Within transition-state theory on HSE06-D3(BJ)//r²SCAN+rVV10, the reaction Ga(CH3)3(g) + H* → Ga(CH3)2* + CH4(g) (exchange with a surface group; the two bonds swap partners) at a surface Si atom on H-covered Si(001)-2×1 (2.36 nm² cell) (remark: not checked against measurements) is found to have a log10 k for the surface reaction of the adsorbed reactant (k in s⁻¹, 800 °C) of 6.9 and a log10 k for the surface reaction of the adsorbed reactant (k in s⁻¹, 1000 °C) of 7.7.